| Compound | Space group | Case | Functional | Remark | Result |
|---|---|---|---|---|---|
| Nb2MoSi2 | P4/mbm, no. 127 | - | DFT (PBEsol) | - | average DOS within approximately ±0.4 eV of the Fermi level 0.629 states/eV per atom |
| TiP-type zirconium monophosphide | - | point defect B_P (site 1 of 2), 1 in every 16 substituted | TM | - | average DOS within approximately ±0.4 eV of the Fermi level 0.321 states/eV per atom |
| PtNi2Cu5(100) slab | I4/mmm, no. 139 | film thickness 9.0 Å | DFT-LDA | - | work function 5.2 eV |
| V2SiO5 | I4_1/amd, no. 141 | - | TASK | - | largest local magnetic moment (spin contribution) 2.033 μ_B |
| AcHO2 | P2_1/m, no. 11 | - | DFT (r2SCAN) | - | E_form -2.7 eV atom⁻¹ |
| Pb4SnSSe4(110) slab | C2/m, no. 12 | film thickness 8.1 Å | rev-vdW-DF2 | - | valence band maximum below the vacuum level 4.9 eV |
| Ir2Zn2B(100) slab | P4/mbm, no. 127 | film thickness 5.7 Å | DFT (PBEsol) | - | surface formation energy 2.5 J m-2 |
| Cd5S4Se(100) slab | I-4, no. 82 | film thickness 9.3 Å | DFT (r2SCAN) | - | valence band maximum below the vacuum level 6.0 eV |
| MgScPt | P31m, no. 157 | point defect Cd_Mg, 1 in every 9 substituted | hybrid DFT (HSE06) | - | average DOS within approximately ±0.4 eV of the Fermi level 0.566 states/eV per atom |
| CaZnAsCl | R-3m | - | optB86b-vdW | - | calculated E_g 0.8 eV |
| Pd7Cu | Fm-3m, no. 225 | neutral point defect V_Pd (next to 12 Pd), palladium-rich, 32 atoms/cell | hybrid DFT (HSE06) | doubtful: it includes the strain energy of another functional's geometry | formation enthalpy 1.2 eV |
| RhCoPt2(11-20) slab | R-3m, no. 166 | film thickness 8.1 Å | BEEF-vdW | - | average DOS within approximately ±0.2 eV of the Fermi level 1.526 states/eV per atom; degree of spin polarisation around E_F -19.91 %; largest local magnetic moment (spin contribution) 2.040 μ_B |
| HfRhGe | P31m | Zn substituting for Ge (next to 3 Hf and 6 Rh), 1 in 9 | r²SCAN+SOC | - | substitution energy 0.6 eV |
| CaLaPdAu | F-43m, no. 216 | - | SevenNet-0 (machine-learned potential) | without LO-TO splitting | highest phonon wavenumber at q = 0 (without LO–TO splitting) 146 1/cm |
| iron trigallide | P4_2/mnm, no. 136 | point defect Mg_Ga (3-fold site), 1 in every 24 substituted | PBEsol+DMFT | - | largest paramagnetic-state d-shell local moment at long times 0.421 μ_B; largest instantaneous d-shell magnetic moment 1.698 μ_B |
| RbNiC2N2Cl | I4/mmm | neutral Cl-on-N antisite, 28-atom cell | OFR2 | - | total spin magnetic moment of the cell 4 μ_B; largest local magnetic moment (spin contribution) 1.523 μ_B |